DFT results

C segregant at the Ti-terminated Ir(111)/TiN(111) coincidence interface (A = 1.02 nm² per solute, coincidence lattice of 16:13 surface meshes, azimuthal rotation 13.9°, TiN strained by 0.8% and 0.8%) was studied in RPBE (remark: not checked against measurements; an idealized interface, with no sites tried inside the TiN), where its impurity segregation energy at the preferred site with respect to an interstitial position in bulk Ir (negative = exothermic) equals -1.99 eV. H at the Σ7 (321)[-111] symmetric tilt grain boundary in fcc Ir (most stable interstitial site, one solute atom per 0.83 nm²) was studied in DFT (r2SCAN) (remark: this method missed its lab check), where its segregation energy with respect to the interstitial solute in bulk Ir (negative if bound) equals -0.75 eV.